DFT (r2SCAN) run on Cu2PdMg4 (space group R-3m, no. 166) finished: mean Bader basin volume (Mg) = 7.0 Å³, mean Bader basin volume (Pd) = 28.8 Å³, mean Bader basin volume (Cu) = 31.9 Å³
DFT (r2SCAN) run on IrLa3Si2 (space group Pnma, no. 62) finished: mean Bader basin volume (La) = 24.7 Å³, mean Bader basin volume (Ir) = 26.1 Å³, mean Bader basin volume (Si) = 28.4 Å³
DFT (r2SCAN) run on Au2Sr3Ge2 (space group C2/m, no. 12) finished: mean Bader basin volume (Sr) = 20.6 Å³, mean Bader basin volume (Au) = 30.9 Å³, mean Bader basin volume (Ge) = 35.7 Å³
DFT (r2SCAN) run on Ca2Pt7AlP3 (space group I-4m2) finished: mean Bader basin volume (Ca) = 12.2 Å³, mean Bader basin volume (Pt) = 20.3 Å³, mean Bader basin volume (Al) = 5.8 Å³, mean Bader basin volume (P) = 14.9 Å³
DFT (r2SCAN) run on ZnRhCoV (space group F-43m, no. 216) finished: mean Bader basin volume (V) = 9.6 Å³, mean Bader basin volume (Co) = 12.5 Å³, mean Bader basin volume (Rh) = 17.4 Å³, mean Bader basin volume (Zn) = 11.1 Å³
DFT (r2SCAN) run on NaGeSbO5 (space group C2/c) finished: mean Bader basin volume (Na) = 8.4 Å³, mean Bader basin volume (Ge) = 7.7 Å³, mean Bader basin volume (Sb) = 8.7 Å³, mean Bader basin volume (O) = 14.8 Å³
DFT (r2SCAN) run on Pd8Se (space group P-62m, no. 189) finished: mean Bader basin volume (Pd) = 15.4 Å³, mean Bader basin volume (Se) = 14.8 Å³
DFT (r2SCAN) run on Al3RhY2 (space group R-3m, no. 166) finished: mean Bader basin volume (Y) = 16.1 Å³, mean Bader basin volume (Rh) = 28.7 Å³, mean Bader basin volume (Al) = 17.9 Å³
DFT (r2SCAN) run on Ba3LaO4 (space group I4/mmm) finished: mean Bader basin volume (Ba) = 24.8 Å³, mean Bader basin volume (La) = 21.5 Å³, mean Bader basin volume (O) = 16.1 Å³
DFT (r2SCAN) run on Ga2Au2MgSc (space group P-3m1, no. 164) finished: mean Bader basin volume (Sc) = 11.1 Å³, mean Bader basin volume (Mg) = 6.3 Å³, mean Bader basin volume (Au) = 27.8 Å³, mean Bader basin volume (Ga) = 17.3 Å³
DFT (r2SCAN) run on CoFeP6 (space group C2/m, no. 12) finished: mean Bader basin volume (Fe) = 10.1 Å³, mean Bader basin volume (Co) = 10.4 Å³, mean Bader basin volume (P) = 15.8 Å³
DFT (r2SCAN) run on PbPtRb (space group C2/m, no. 12) finished: mean Bader basin volume (Rb) = 29.6 Å³, mean Bader basin volume (Pt) = 29.8 Å³, mean Bader basin volume (Pb) = 37.4 Å³
r²SCAN+rVV10 run on C24H34Cl4N2O4Ti (space group P-1, no. 2) finished: mean Bader basin volume (N) = 12.6 Å³, mean Bader basin volume (H) = 6.3 Å³, mean Bader basin volume (Ti) = 7.8 Å³, mean Bader basin volume (C) = 9.3 Å³, mean Bader basin volume (O) = 13.2 Å³, mean Bader basin volume (Cl) = 31.2 Å³
DFT (r2SCAN) run on PtGaSi (space group P4/nmm) finished: mean Bader basin volume (Pt) = 24.1 Å³, mean Bader basin volume (Ga) = 14.5 Å³, mean Bader basin volume (Si) = 11.3 Å³
DFT (r2SCAN) run on ScLaCa2 (space group P4mm, no. 99) finished: mean Bader basin volume (Ca) = 25.5 Å³, mean Bader basin volume (La) = 47.8 Å³, mean Bader basin volume (Sc) = 47.4 Å³
DFT (r2SCAN) run on Al2NiSc (space group Cmcm, no. 63) finished: mean Bader basin volume (Sc) = 11.5 Å³, mean Bader basin volume (Ni) = 26.9 Å³, mean Bader basin volume (Al) = 12.3 Å³
DFT (r2SCAN) run on MgPtBi (space group F-43m) finished: mean Bader basin volume (Mg) = 6.6 Å³, mean Bader basin volume (Pt) = 31.8 Å³, mean Bader basin volume (Bi) = 29.2 Å³
DFT (r2SCAN) run on Sc3Ni8Sb (space group R3m) finished: mean Bader basin volume (Sc) = 10.4 Å³, mean Bader basin volume (Ni) = 13.6 Å³, mean Bader basin volume (Sb) = 20.7 Å³
r²SCAN+rVV10 run on TlLaP2S6 (space group P21/c) finished: mean Bader basin volume (Tl) = 29.7 Å³, mean Bader basin volume (La) = 20.9 Å³, mean Bader basin volume (P) = 10.6 Å³, mean Bader basin volume (S) = 28.1 Å³
DFT (r2SCAN) run on AlIr2Y2 (space group C2/c, no. 15) finished: mean Bader basin volume (Y) = 15.5 Å³, mean Bader basin volume (Ir) = 30.2 Å³, mean Bader basin volume (Al) = 10.5 Å³
r²SCAN+U run on IrFe3Sr4O12 (space group P4/m, no. 83) finished: mean Bader basin volume (Sr) = 15.4 Å³, mean Bader basin volume (Fe) = 7.1 Å³, mean Bader basin volume (Ir) = 10.3 Å³, mean Bader basin volume (O) = 12.2 Å³
r²SCAN+rVV10 run on Ag2NaK3As2 (space group Pm, no. 6) finished: mean Bader basin volume (K) = 22.1 Å³, mean Bader basin volume (Na) = 12.1 Å³, mean Bader basin volume (Ag) = 29.7 Å³, mean Bader basin volume (As) = 41.3 Å³
DFT (r2SCAN) run on Ru3ZrC (space group Pm-3m, no. 221) finished: mean Bader basin volume (Zr) = 12.5 Å³, mean Bader basin volume (Ru) = 15.9 Å³, mean Bader basin volume (C) = 7.5 Å³
DFT (r2SCAN) run on Al2Ir2CoFeV2 (space group P-4m2, no. 115) finished: mean Bader basin volume (V) = 9.2 Å³, mean Bader basin volume (Fe) = 13.0 Å³, mean Bader basin volume (Co) = 13.4 Å³, mean Bader basin volume (Ir) = 24.5 Å³, mean Bader basin volume (Al) = 5.1 Å³